Calculated properties

| compound | case | theory | remark | dopant or impurity segregation energy, bulk Rh substitutional site as zero (negative if trapped) [eV] |
|---|---|---|---|---|
| Al-doped Σ3 (111)[11̄0] symmetric tilt grain boundary of fcc Rh | substituting for Rh on the boundary plane, one solute atom per 0.75 nm² | r2SCAN | this method missed its lab check | -0.07 |